DFT results

1. a-HfO2 slab with 6.7 surface OH per nm², reaction O-H* + Hf(NO3)4 → O-Hf(NO3)3* + HNO3 at a full inhibitor layer of butanethiol (bound by BuSH + OH* → C4H9S* + H2O; 3.3 per nm²), less one molecule per cell,, 1.19 nm² of surface per supercell: r2SCAN+rVV10 (remark: an unconfirmed saddle; one patch of a glass that a learned potential made) reacting H-O distance at the transition state (shorter of two) 0.98 Å, reacting H-O distance at the transition state (longer of two) 1.96 Å, reacting Hf-O distance at the transition state (shortest of 3) 2.10 Å, reacting Hf-O distance at the transition state (longest of 3) 2.90 Å
2. bare Ru(0001) surface, reaction [C6H5N]H* + Ru(acac)3 → [C6H5N]Ru(acac)2* + Hacac (Ru(acac)3 = tris(acetylacetonato)ruthenium) at a full inhibitor layer of aniline (bound by aniline → C6H6N* + ½ H2; 1.9 per nm²), 1.57 nm² of surface per supercell: r2SCAN+rVV10 reacting H-O distance at the transition state 1.13 Å, reacting Ru-N distance at the transition state 2.09 Å, reacting N-H distance at the transition state 1.43 Å, reacting Ru-O distance at the transition state (shorter of two) 2.07 Å, reacting Ru-O distance at the transition state (longer of two) 3.18 Å
3. a-SiO2 slab with 4.1 surface OH per nm², reaction OH* + Si(OH)(OtBu)3 → C12H27O4Si* + H2O (Si(OH)(OtBu)3 = tris(tert-butoxy)(hydroxy)silane) at a full inhibitor layer of (dimethylamino)trimethylsilane (bound by SiMe3(NMe2) + H* → SiC3H9* + C2H7N; 2.8 per nm²), less one molecule per cell,, 1.45 nm² of surface per supercell: r2SCAN+rVV10 (remark: one patch of a glass that a learned potential made; the slab has a lower form) reacting H-O distance at the transition state (shorter of two) 1.14 Å, reacting H-O distance at the transition state (longer of two) 1.29 Å, reacting Si-O distance at the transition state (shorter of two) 1.80 Å, reacting Si-O distance at the transition state (longer of two) 1.90 Å
4. non-crystalline RuO2 skin on Ru(0001) carrying 3.8 OH groups per nm² (native oxide of ruthenium, modelled), reaction Hf(NMe2)4 → C8H23HfN4* + H* (by C-H scission; Hf(NMe2)4 = tetrakis(dimethylamido)hafnium) at a full inhibitor layer of bis(dimethylamino)dimethylsilane (bound by SiMe2(NMe2)2 + H* → SiC4H12N* + C2H7N; 1.9 per nm²), 1.57 nm² of surface per supercell: r2SCAN+rVV10 (remark: one patch of a glass that a learned potential made) reacting H-O distance at the transition state 1.40 Å, reacting C-H distance at the transition state 1.28 Å, reacting C-Ru distance at the transition state 3.85 Å